DFT results

compound & symmetry & case & theory & remark & result \\
\hline
tin at the symmetric [1$\bar{1}$0] tilt boundary Σ3 (112) of fcc rhodium & - & substituting for Rh, 1.41 solute atoms per nm² & r2SCAN + Landauer transport & this method missed its lab check on pure metals' clean boundaries; may not be converged & excess specific resistance relative to the clean boundary 0.039 fΩ m²; Sharvin-corrected specific resistance 0.407 fΩ m²; mean electron reflection probability 48.5 %; specific Landauer conductance (per unit area) 1.192 ×10¹⁵ S/m² \\
tetragonal SrTiO3 & I4/mcm & Cr on Ti's site, charge 0, spin 1, about C1 symmetry, nucleus: O with 1 Ti at 1.89 Å, 1 Cr at 2.01 Å and 2 Sr at 2.65 to 2.67 Å, 2.01 Å from the atom with the most spin & HSE06 hybrid DFT & some of the distortion may be the host's own & ¹⁷O Fermi contact term 1.83 MHz; ¹⁷O anisotropic HFCC A$_{aniso}$ (A∥ = A$_{iso}$ + 2A_aniso) -1.52 MHz; ¹⁷O quadrupolar coupling constant C$_Q$ -2.34 MHz; EFG asymmetry (V$_{xx}$ − V$_{yy}$)/V$_{zz}$ 0.13; Voronoi atomic spin population ρ 0.001 electrons; atomic s spin population ρ$_s$ (PAW sphere) -0.001 electrons \\
ferroelectric Pca2_1 Hf$_{0.5}$Zr$_{0.5}$O$_2$(001) film sandwiched between Ti-terminated TiN(111) electrodes under short-circuit conditions & - & 8 cation planes thick, ordered alloy, rock-salt TiN strained to fit the film, abrupt single-domain model, polarization counted from cubic fluorite, with W in place of all the outermost cations and 1 O added for each outermost cation at its top interface, at the top electrode & RPBE on r2SCAN+rVV10 geometries & the same calculation in r2SCAN+rVV10 missed its lab check; sensitive to spin; includes any change in the interface's bonding & electron barrier with polarization pointing away from the electrode minus that with it pointing toward the electrode -0.09 eV \\
β-trisilicon tetranitride & - & iridium interstitial, charge +1, spin 1, about S6 symmetry, nucleus: Ir with 6 N at 2.46 Å and 6 Si at 2.81 Å, part of the defect and with the most spin & HSE06 hybrid DFT & - & Voronoi atomic spin population ρ 1.568 electrons; atomic s spin population ρ$_s$ (PAW sphere) 0.009 electrons; integrated p spin density inside the atomic PAW sphere 0.007 electrons; d contribution to the site's PAW-sphere spin magnetisation 1.557 electrons \\
rutile SnO2 & P42/mnm & Tc on Sn's site, charge +1, spin 1, about C2h symmetry, nucleus: Sn with 6 O at 2.05 to 2.14 Å, 3.73 Å from the atom with the most spin, mean of 4 alike & HSE06 hybrid DFT & the isotropic part lacks core polarization & isotropic ¹¹⁹Sn hyperfine coupling constant A$_{iso}$ -35.0 MHz; anisotropic part (A∥ − a)/2 of the ¹¹⁹Sn hyperfine interaction -2.78 MHz \\
hydroxylated ($\bar{1}$11) surface of monoclinic HfO$_2$ with 2.3 terminal OH/nm² and 2.3 bridging OH/nm² & - & band of the Zn-C stretch of CH2 bonded to C and Zn (one mode per cell) at the reacting site after the step O-H* + ZnEt2 → O-ZnEt* + C2H6, 1.3 nm² cell & r2SCAN+rVV10 & the product may have lower forms & participation of the named motion in the band 63 % \\
Ga dangling bond with two As and one O back-bond near the Al$_2$O$_3$/cation-terminated In$_{0.5}$Ga$_{0.5}$As(001) interface & - & 0.5 Å into the In0.5Ga0.5As from interface 2, the lower cation-terminated (001) face of In0.5Ga0.5As against Al2O3, total charge -1, reaction: Ga-H + H in a bond of the channel → bare Ga + H2 & HSE06 hybrid DFT & one path at one site in one model; the bonds that change differ from those named; not checked against measurements & E$_a$ (forward) 0.83 eV; back-reaction barrier, E$_b$,rev 0.69 eV; ΔE = E$_{final}$ − E$_{initial}$ 0.14 eV \\
InGaZnO$_4$ (amorphous, quench rate = 270 K/ps) & - & In atom (bonded to 5 O; to 4 O without the defect; 3.96 Å from the defect) at an O vacancy with one H 4.6 Å away (charge +1; as H on metal; the missing O was bonded to 1 In and 3 Zn; the metals nearest to the vacant site are Zn at 1.9 Å, Zn at 2.3 Å, In at 2.6 Å, Zn at 2.9 Å and Ga at 3.2 Å) & LAK on r2SCAN geometries & such values missed their lab check, which had only other elements; a learned potential made the glass; includes a lasting rearrangement of the glass & ¹¹⁵In NMR quadrupolar coupling parameter C_Q -315 MHz \\
the reaction Ru(cymene)(tmm)* → Ru(cymene)* + tmm* on Ru(0001) precovered with 3.8 NH per nm² & - & 1.59 nm² cell, cymene: p-cymene, tmm: trimethylenemethane & RPBE//rev-vdW-DF2 & the path may rise further; only an estimate, as no saddle converged; the reactant is unbound in this method, so this means little & activation energy (E$_a$) relative to the adsorbed reactant state 0.89 eV \\
zinc-blende SiGe & F-43m & interstitial F next to interstitial O, an ordered alloy, charge 0, spin 1/2, about Cs symmetry & HSE06 hybrid DFT & this charge is never the stable one; sensitive to the k-mesh & total spin population on the F atoms 0.01 electrons; total spin population on the Ge atoms 0.62 electrons; total spin population on the O atoms 0.05 electrons; total spin population on the Si atoms 0.32 electrons \\
the aqueous oxidation of the Si-Si bond of SiF-Si across the dimer of a nine-atom cage cut from Si(100) and capped with H (a cluster model of silicon) by HO2⁻ & - & 3 further explicit waters, etchant at 1 mol/L, multistep oxidation & LC-ωPBE-D3(BJ)/SMD//B3LYP-D4 & this method missed its lab check & Gibbs free energy of the intermediate (adduct) relative to the separated reactants at 25 °C -5.0 kJ mol⁻¹; ΔG‡ of TS2 for Si–O formation with Si–Si cleavage, O–O cleavage and H transfer at 25 °C, measured from the separated reactants 25.3 kJ mol⁻¹ \\
hydroxylated anatase TiO2(001), with 4.7 terminal OH per nm² & - & surface Ti atom (bonded to 6 O; 1.6 Å below the adsorbate-free surface's top heavy atom) beside reacted MeSO3H (split into CH3O3S (on Ti) and H (on O)), coverage 0.78 per nm² & HSE06 ΔSCF on r2SCAN+rVV10 geometries & its lab check passed, but had no case like this; the real surface's full reconstruction is left out; its calibration, in a metal, may not carry over; other products may be lower; less sure for a transition metal in a compound & Ti 2p3/2 core-level binding energy (CLBE, from the surface's pre-adsorption vacuum level, aligned to one measured peak) 463.60 eV \\
the gas-phase protolysis Mo(CH2CHCH2)Cp(CO)2 + H2O2 → Mo(OOH)Cp(CO)2 + CH3CHCH2 & - & - & ωB97X-D3(BJ) & - & Δ‡S at 298 K and 1 bar (singlet PES, referenced to separated reactants) -162.3 J/(mol K); zero-point energy correction to the activation enthalpy from separated reactants (singlet pathway) -10.2 kJ mol⁻¹ \\
Ge(100)-(2×1) slab, one SH plus one H per dimer, every SH on the same row side & - & etch step (*Ge)2(*GeH)Ge(SH) + HF(g) + H2O(g) → (*Ge)2(*GeH)GeF + H2O(g) + H2S(g) (HF replacing SH, with H2O as the proton's relay), at a site where one Ge atom starts bonded to S at 2.26, Ge at 2.45, Ge at 2.46, Ge at 2.50 Å, 1.28 nm² cell & ωB97M-V//r2SCAN+rVV10 & not checked against measurements & pre-reaction coadsorption energy of both molecules, negative when bound -1.06 eV; overall reaction energy, separated reactants to separated products 0.21 eV; lowest reaction energy found among the sites, separated reactants to separated products 0.14 eV; ΔE from separated reactants to adsorbed products, prior to desorption -0.03 eV; combined desorption energy of the two gas-phase products 0.24 eV \\
interstitial H near the interface of Si$_3$N$_4$ with GaN of either polarity & - & 4.9 Å into the GaN from interface 2, the N face, (000-1), of GaN against Si3N4, bonded to 1 N at charge +1, bonded to 3 Ga at charge -1, Fermi level at the VBM of GaN, against H2 molecules & r2SCAN meta-GGA & one site in one model; not checked against measurements & defect formation energy E$_f$ for q = +1 -0.80 eV; defect formation energy E$_f$ for q = 0 2.92 eV; defect formation energy E$_f$ for q = -1 4.39 eV \\
aqueous cleavage of the Si-Ge bond of SiH2-Ge on an edge of a ten-atom cage cut from silicon and capped with H, as on a (100) face, with Si elsewhere (a cluster model of SiGe) by OH⁻ & - & 3 further explicit waters, etchant at 1 mol/L, direct path with no adduct & PBE0-D3(BJ)/SMD//B3LYP-D4 & this method missed its lab check; ωB97M-V's barriers for Ge and SiGe are far above those from measured etch rates & activation free energy at 25 °C (largest rise from the reactants or any earlier minimum) 52.0 kJ mol⁻¹; log10 of the reaction rate per bond in 1/s from the Eyring equation at 25 °C with 1 M etchant 3.7 \\
beta-gallium sesquioxide & - & calcium–vacancy defect pair (Ca$_{\mathrm{Ga}}$–V$_{\mathrm{O}}$), on the O site with 3 Ga neighbours at a mean 1.91 Å and the Ga site with 6 O neighbours at a mean 2.00 Å, net spin 1 μB at charge 0 and 0 μB at charge -1, in a metastable form at charge -1 & HSE06 hybrid DFT & one charge is never the lowest (negative U); such energies were too low in their lab check & vertical photoionisation energy for electron release from charge state -1 2.44 eV \\
Al$_2$O$_3$ (amorphous, 7.2 surface OH per nm²) & - & N atom (in C11H24N3Zr; bonded to 2 C and Zr; accepting an H bond from O; one of 2 alike) of reacted ZrCp(NMe2)3 (turned into C11H24N3Zr (with H from the slab, on O)), coverage 0.45 per nm² & r2SCAN on r2SCAN+rVV10 geometries & one small patch, and a learned potential made the glass; the surface is metastable, as it has a lower form; other products may be lower & ground-state partial charge on N from Bader analysis -1.27 e; final-state partial charge on N from Bader analysis, including the charge of the core hole -1.20 e; adsorbate Bader electron gain in the core-hole state (overstates charge transfer) 0.11; spread of the N 1s initial-state shifts across like atoms (highest minus lowest) 0.16 eV \\
pristine InP(110) surface & - & etch step *In + *PH2 + HBr(g) → *In-Br + PH3(g) (HBr turning PH2 into PH3; once the site has reacted with 2 HBr), 1.47 nm² cell & ωB97M-V//r2SCAN+rVV10 & not checked against measurements; other bonds change too; the reference surface relaxed to a lower form & lowest reaction energy found among the sites, separated reactants to separated products -1.07 eV \\
Si$_4$O$_5$N$_2$ on (001) silicon & - & Si atom (bonded to 1 H at 1.60 Å and 3 Si at 2.34 to 2.35 Å; bonded to the added H; 8.8 Å into the Si from the other interface) at interstitial H (charge +1; 8.0 Å into the Si from the interface) in a stack & HSE06 ΔSCF & atoms' shifts narrowly missed their lab check; one small model of the interface; the frozen core made Si's shifts 12% too large in test molecules & Si 2p core-level shift relative to the mean binding energy inside defect-free Si 1.17 eV \\
gas-phase conversion of CrO$_2$Cl$_2$ to CrO$_2$(NH$_2$NH)Cl via protonolysis by N$_2$H$_4$ with release of HCl & - & - & transition-state theory with Eckart tunneling on r2SCAN-D4//ωB97X-D3(BJ) & the same calculation in ωB97M-V missed its lab check on rates & log10 of the high-pressure-limit rate constant (cm³ molecule⁻¹ s⁻¹) at 100 °C -16.6; log10 of the high-pressure-limit rate constant (cm³ molecule⁻¹ s⁻¹) at 200 °C -16.3; log10 of the high-pressure-limit rate constant (cm³ molecule⁻¹ s⁻¹) at 300 °C -16.0; log10 of the high-pressure-limit rate constant (cm³ molecule⁻¹ s⁻¹) at 400 °C -15.8 \\
AlH2Cp adsorbed on Al/Cu-terminated η2-CuAl(001) (axes b < c < a) & - & - & detailed balance with unit sticking on r2SCAN+rVV10//rev-vdW-DF2 & the same calculation in rev-vdW-DF2 missed its lab check on binding energies & log10(k$_d$/s⁻¹) for desorption at 200 °C -7.0; log10(k$_d$/s⁻¹) for desorption at 300 °C -2.8; log10(k$_d$/s⁻¹) for desorption at 400 °C 0.2 \\
gas-phase protolysis TaH3Cp2 + CH3CH2OH → TaH3(CH3CH2O)Cp + CpH & - & - & ωB97M-V//ωB97X-D3(BJ) & this method missed its lab check on activation energies; part of the path wasn't followed, so the barrier may be higher & activation enthalpy at 298 K relative to the separated reactants on the singlet surface 134.5 kJ mol⁻¹ \\
(10$\bar{1}$0)-oriented LaCl$_3$ surface & - & top La atom (originally bonded to 8 Cl) carrying 3 Br (the surface has 3 Cl fewer), 1.96 nm² cell & r2SCAN+rVV10 & - & Bader charge q of the lanthanum atom 2.10 e; total net charge on the ligands (Bader) -2.01 e; outward shift of the La atom 0.04 Å; shortest La-surface bond distance, d$_{min}$ 2.89 Å; no. of La-surface bonds left 5 \\
aqueous cleavage of the Si-Br bond of Si(SiH3)3-Br (a cluster model of silicon after a halogen's etch) by HO2⁻ (keeping its O-O bond) & - & 3 further explicit waters, etchant at 1 mol/L, associative path & r2SCAN-D4/SMD//B3LYP-D4 & this method missed its lab check; rough, as its top isn't a saddle & activation free energy at 25 °C (largest rise from the reactants or any earlier minimum) 19.8 kJ mol⁻¹; log10 of the reaction rate per bond in 1/s from the Eyring equation at 25 °C with 1 M etchant 9.3 \\
earliest transition state on the aqueous H$_2$O$_2$ oxidation path of the Si-Si bond of the silicon cluster SiH(SiH$_3$)$_2$-SiH$_3$ & - & 6 further explicit waters, etchant at 1 mol/L, multistep oxidation; at this point: Si-O forms and 2 H transfers & B3LYP-D4/C-PCM & - & silicon–silicon separation along the bond to the leaving group 2.352 Å; imaginary frequency magnitude 554 1/cm \\
diamond cubic elemental silicon & - & gallium–tin defect pair (Ga$_{\mathrm{Si}}$–Sn$_{\mathrm{Si}}$), net spin 1 μB at charge 0 and 0 μB at charge -1 & DD-r2SCAN & the pair isn't bound at some charges; such values missed their lab check & E$_{em}$ for electron capture at q = 0 (vertical, if radiative) 0.81 eV; vertical optical ionization energy, hole to the valence band, initial charge state 0 0.34 eV \\
4H-carborundum & P6$_3$mc & chlorine–scandium defect pair (Cl$_{\mathrm{C}}$–Sc$_{\mathrm{Si}}$), in its lowest form at each charge & HSE06 hybrid DFT & not checked against measurements & minimum eigenvalue of the elastic dipole tensor P(q = +2), electron chemical potential at the VBM (positive for a defect that expands the host) 7.3 eV; middle eigenvalue of the elastic dipole tensor, charge state +2, E$_F$ at the valence band maximum (positive for lattice expansion) 36.3 eV; maximum eigenvalue of the elastic dipole tensor P$_{ij}$ for q = +2 and E$_F$ = E$_{VBM}$ (positive = expansive) 36.3 eV \\
B substituting for Si at the coincidence interface of C54 TiSi2(001) with Ta-terminated WC-type TaN(0001) & - & one solute atom per 1.38 nm², matched at 7:19 surface cells, rotated by 4.2°, TaN strained by -1.2% and -1.8%, with a the shortest axis and c the longest & RPBE & the same calculation in r2SCAN missed its lab check; an idealized interface, with no sites tried inside the TaN; the conductor would break within itself first & effect of solute on work of separation, per solute atom, Rice-Wang (positive = cohesion-enhancing, negative = embrittling), TaN-side fracture surface carrying the solute 0.14 eV \\
interstitial H in amorphous In-W-Zn oxide (In:W:Zn = 3:1:2) & - & 155-atom sample no. 3 & r2SCAN + transition-state theory & a learned potential made the glass; the activation energy is too high, to judge by measurements on In-Ga-Zn oxides & E$_a$(D) of the defect (q = +1, 100–400 °C) 1.21 eV; log₁₀(D₀ / cm² s⁻¹) for charge state +1, 100–400 °C -1.7 \\
zinc-blende GaAs & F-43m & Os on Ga's site, in its lowest form at each charge & HSE06 hybrid DFT & - & ΔV$_{rel}$ (q = +1, E$_F$ = E$_V$) -1.9 Å3; relaxation volume (charge state +1, electron reservoir at the CBM) 16.9 Å3; rate of change of the formation energy with equibiaxial tensile strain in (001), charge +1, Fermi level at the top of the valence band 10 meV/%; slope of defect formation energy vs. tensile strain, uniaxial stress along [110], charge +1, Fermi level at the valence band edge 5 meV/% \\
W(110) with O occupying threefold hollows at half-monolayer coverage, (2×1) & - & band of the antisymmetric deformation of CH3 bonded to Si (6 modes per cell) at the reacting site after the step SiMe3(NMe2) → SiMe3* + NMe2*, 1.1 nm² cell & rev-vdW-DF2 & such values missed their lab check in r2SCAN+rVV10; the product may have lower forms & harmonic freq. (intensity-weighted avg.) 1407 1/cm \\